{"formula": "Bi4Cu3O14V2", "sg": "P-1", "xc": "DFT-r2SCAN", "maximum local spin magnetic moment μ_spin within a sphere [μB]": 0.64}
{"formula": "AlRuY", "sg": "Pnma", "xc": "DFT-r2SCAN", "mean atoms-in-molecules (AIM) charge on Y [e]": 1.58, "mean atoms-in-molecules (AIM) charge on Ru [e]": -2.81, "mean atoms-in-molecules (AIM) charge on Al [e]": 1.23}
{"formula": "MoPtTi2", "sg": "Fm-3m", "xc": "DFT-r2SCAN", "interband ε2 at 0.5 eV": 39, "interband ε2 at 0.75 eV": 46, "interband ε2 at 1 eV": 39, "interband ε2 at 1.25 eV": 46, "interband ε2 at 1.5 eV": 43, "interband ε2 at 2 eV": 36}
{"formula": "BaP2Zn", "sg": "I4/mmm", "xc": "DFT-r2SCAN", "width of the hyperbolic frequency range [eV]": 1.43, "average interband dielectric loss factor ε″ over the 800–2500 nm band": 4.7}
{"formula": "BaInLa", "sg": "P4/nmm", "xc": "DFT-r2SCAN", "interband ε2 at 0.5 eV": 25, "interband ε2 at 0.75 eV": 24, "interband ε2 at 1 eV": 28, "interband ε2 at 1.25 eV": 26, "interband ε2 at 1.5 eV": 20, "interband ε2 at 2 eV": 15}
{"formula": "Cs2LiNp3S8", "sg": "P1", "xc": "r2SCAN+rVV10", "S spin moment magnitude (with SOC) [μB]": 0.10, "net spin moment with SOC [μB per formula unit]": 7.62}
{"formula": "SrAl4", "sg": "I4/mmm", "xc": "DFT-r2SCAN", "mean atomic volume [Å³ per atom]": 22.2}
{"formula": "CoLa6Zn2", "sg": "P-62m", "xc": "DFT-r2SCAN", "E_f [eV per atom]": -0.13}
{"formula": "RhSiTa", "sg": "Pnma", "xc": "DFT-r2SCAN", "mean atoms-in-molecules (AIM) charge on Ta [e]": 1.32, "mean atoms-in-molecules (AIM) charge on Rh [e]": -1.17, "mean atoms-in-molecules (AIM) charge on Si [e]": -0.15}
{"formula": "Ag5Zn", "sg": "R32", "xc": "DFT-r2SCAN", "interband ε2 at 0.5 eV": 40, "interband ε2 at 0.75 eV": 20, "interband ε2 at 1 eV": 18, "interband ε2 at 1.25 eV": 25, "interband ε2 at 1.5 eV": 15, "interband ε2 at 2 eV": 4.1}
{"formula": "In2Pd9Sn", "sg": "P4/mmm", "xc": "DFT-r2SCAN", "reflectivity (450 nm) [%]": 61, "reflectivity (550 nm) [%]": 65, "reflectivity (633 nm) [%]": 69, "reflectivity (650 nm) [%]": 68}
{"formula": "Ge4Ni2Pt", "sg": "R-3m", "xc": "DFT-r2SCAN", "mean atomic volume [Å³ per atom]": 15.3}
{"formula": "Am2Fr2O7Ra", "sg": "I4/mmm", "xc": "r2SCAN shifted to the HSE06 gap", "static refractive index n(0)": 2.15, "optical permittivity ε_opt": 4.61, "optical constant n at 589 nm": 2.25, "long-wavelength birefringence": 0.063, "optical anisotropy Δn (589 nm)": 0.047, "photon energy hν at the 1 per micron onset of direct absorption [eV]": 2.77}
{"formula": "Ag5InSr6", "sg": "Immm", "xc": "DFT-r2SCAN", "plasma frequency [eV]": 3.89, "root-mean-square Fermi velocity [×10⁵ m/s]": 4.94, "ρ·λ [×10⁻¹⁶ Ω m²]": 17.5, "ħω_p,min [eV]": 3.40, "ħω_p (max) [eV]": 4.30, "resistivity × MFP along the best axis [×10⁻¹⁶ Ω m²]": 14.7}
{"formula": "CsCd2InCl6", "sg": "Cmcm", "xc": "r2SCAN+rVV10", "energy above the ground-state hull [meV/atom]": 67, "cohesive energy per atom [eV per atom]": 2.90, "density [g/cm^3]": 4.21}
{"formula": "CoGe2O7Sr2", "sg": "P-421m", "xc": "r2SCAN+U", "average spin moment per Co atom including induced moments [μB]": 3}